a-InGaZnO4 (cooling rate 3 K/ps), O atom (bonded to 3 Ga; 2.78 Å from the defect) at an O vacancy holding one H (charge -1; as H on metal; the missing O was bonded to 3 Ga; nearest metals Ga at 1.9 Å, Ga at 2.4 Å, Ga at 2.5 Å, Ga at 2.7 Å and Zn at 3.4 Å) by LAK on r2SCAN geometries (remark: such values missed their lab check; a learned potential made the glass; it may ionize in a larger cell; metals trap two of the electrons, and in HSE06 such forms are almost never as stable as charge +1) => ¹⁷O quadrupole coupling C_Q (eQV_zz/h) 4.27 MHz